Simulation summary

Y2WO6 (yttrium tungsten oxide) [P2_12_12_1] / DFT (r2SCAN) (remark: signs depend on the cell's orientation) / second-harmonic coefficient (d14): -0.23 pm/V
RuSbAs [Pmn2_1] / DFT (r2SCAN) (remark: signs depend on the cell's orientation) / second-harmonic coefficient (d33): 225 pm/V / second-harmonic coefficient (d31): 120 pm/V / second-harmonic coefficient (d32): 40.4 pm/V
Ag2TeSe2S [Cc] / DFT (r2SCAN) (remark: signs depend on the cell's orientation) / second-harmonic coefficient (d13): -286 pm/V / second-harmonic coefficient (d33): 182 pm/V / second-harmonic coefficient (d31): 98.6 pm/V / second-harmonic coefficient (d32): 46.7 pm/V / second-harmonic coefficient (d11): 32.5 pm/V / second-harmonic coefficient (d12): -5.74 pm/V
Mg2TeSe [R3m] / DFT (r2SCAN) (remark: signs depend on the cell's orientation) / second-harmonic coefficient (d33): 7.32 pm/V / second-harmonic coefficient (d22): -4.90 pm/V / second-harmonic coefficient (d31): -3.78 pm/V